formula  space group  system  functional  remark  result
V2AlC (vanadium aluminum carbide)  No. 194  vacancy-mediated beryllium diffusion, Al-site substitutional–vacancy pair, vacancy also on the Al site  r2SCAN  -  m_Be, lowest-energy state 0 μ_B; ΔV_rel (ground state) -4.9 Å3; shortest Be–V interatomic distance in the most stable configuration 2.70 Å; shortest Be–Al interatomic distance in the most stable configuration 2.83 Å
Be-for-W substitution in amorphous W64B20N16  -  site average  r2SCAN  a learned potential made the glass  m_Be 0 μ_B; minimum interatomic distance to Be 1.86 Å